First-principles data

We ran r2SCAN on B-substituted SiGe (F-43m, 3.7% B occupancy on the Si site, 8.7×10²⁰ cm⁻³) (ordered alloy, periodic array of neutral dopants, at the undoped r2SCAN lattice) (remark: not checked against measurements) and found that its change in Fermi level penetration into the valence band caused by the spin–orbit interaction (undoped host, rigid-band model, matched hole concentration) is 0.055 eV.